DFT results

According to r²SCAN, one nitrogen atom introduced into the amorphous Ti35Si22N43 structure (in one cell, at the most stable site, with nearby atoms Si 1.69, Ti 1.98, Ti 2.04, Ti 2.11 Å away, without zero-point energy) (remark: not checked against measurements; a learned potential made the glass) has a solution energy Es per dissolved atom at the energetically preferred site, from N2 gas of -1.67 eV. According to r²SCAN, an extra He atom in amorphous Ti37Al27C36 (in one cell, at the most stable site, with nearby atoms Al 1.98, C 2.38, Ti 3.09 Å away, without zero-point energy) (remark: not checked against measurements; a learned potential made the glass) has an Es at the lowest-energy site per atom, relative to gas-phase He of 1.27 eV. At the RPBE on rescaled r²SCAN geometries level, one carbon atom introduced into the amorphous Ir45Ta55 structure (one cell, lowest-energy site, Ta neighbor distances 2.09, 2.11, 2.16, 2.20, 2.27, 2.34 Å, no zero-point correction) (remark: not checked against measurements; a learned potential made the glass) shows an Es at the most stable site per atom (diamond reference) of -0.85 eV.